First-principles data

formula, symmetry, case, lab value, functional, remark, result
monoclinic Zn4S3Se, Cm, "(010) surface, 3.9 Å thick", -, r²SCAN+rVV10, -, EA 3.17 eV
triclinic CaGe2O5, -, "Vac_O^0 center (site 2 of 5), 32-atom host supercell", -, PBE, -, mean outward displacement of first-shell atoms from the defect site -0.016 angstrom; largest atomic shift in the host crystal 0.264 angstrom
sanmartinite (ZnWO4), -, -, -, HSE06@PBE, -, computed bandgap energy 4.65 eV
orthorhombic SiC, Ama2, "(100) surface, 7.2 Å thick", SiC (phase not stated): mean surface energy 2.8 J/m² (ceramic), AM05, doubtful: it includes the strain energy of another functional's geometry, E_surf 0.84 J m⁻²
monoclinic In4P2AsSb, Cm, -, -, PET-OMAD-S (machine-learned potential), -, frequency of the lowest Γ-point optical mode (negative values denote imaginary frequencies) 37.15 cm⁻¹
TiGe2O6, C2, -, -, HSE06, doubtful: it includes the strain energy of another functional's geometry, mixing energy relative to GeO2 and TiO2 in the P3221 structure -3.405 meV atom⁻¹
tetragonal Ba4Sn2TiRuO12, I4/mmm, -, -, AM05, -, largest local spin magnetic moment μ_spin 1.015 Bohr magnetons
Ta2MoSi6, C222, "(001) surface, 19.6 Å film", -, r²SCAN+rVV10, -, work function Φ 4.01 eV